- InAlP2 (indium aluminum phosphide) (space group P3m1), lattice parameters set to InAlAs2 values: PBEsol+D3(BJ) theoretical band gap 1.10 eV [experiment: Al0.5In0.5P (alloy, F-43m): smallest direct gap = 2.61 eV (film, 6e+17 carriers per cm³, p-type cladding layer in laser structure, photoreflectance)]